Calculated properties

InGa3Sb2As2 [P3m1, no. 156], +2.4% uniaxial deformation along [1-100] by r2SCAN => mean transverse normal strain -0.543 %
TiTaCo4Pt2 [Pmm2, no. 25] by PET-OMat-S (machine-learned potential) => formation energy from the elements -0.43 eV atom⁻¹
La2PbTiO6 [R3] by HSE06+BSE (remark: doubtful) => binding energy of the first direct exciton 0.551 eV, energy of the lowest optically active exciton 3.223 eV, strong-absorption onset (α = 10 μm⁻¹) 3.139 eV, reflectivity R(λ = 589 nm) 17.47 %, refractive index at a wavelength of 589 nm 2.436
NaBi2S3F [P21/m, no. 11] by r2SCAN => median optical transition energy E_med 4.329 eV
AlAsSSe3 [P1, no. 1], +1.6% uniaxial deformation along [010] by HISS => V/N 27.2 Å³/atom
FeRh4AuGa2 [P4/mmm, no. 123], biaxial ε∥ = -1.5%, (001) plane by HSE06 => D(E) averaged from about 0.2 eV below to about 0.2 eV above EF 0.408 states/eV per atom, spin polarisation in the vicinity of the Fermi level -17.62 %, highest spin magnetic moment among all atomic sites 3.631 Bohr magnetons
Al2TiO5 (aluminium titanate) [Pnnm, no. 58], at 5 gigapascals by r2SCAN => V/N 11.3 Å³/atom
Sc8ZrP6 [R-3], at 1.5 GPa by HSE06 => V/N 20.1 Å³/atom